With rev-vdW-DF2, we obtain for the band of the Si-H stretch of SiH bonded to three Si (one mode per cell) at the reacting site after the step O-H* + O-HfCl3* → (O)2HfCl2* + HCl (earlier: HfCl4 binds at O-H and loses Cl as HCl) on (OH + H)/Si(100)-(2×1) with one pair on every dimer and all pairs oriented alike along the row (lateral cell size 1.2 nm²) (remark: not checked against measurements; the product may have lower forms) an integrated IR absorption intensity per cell, polarised along the surface normal of 11 km/mol.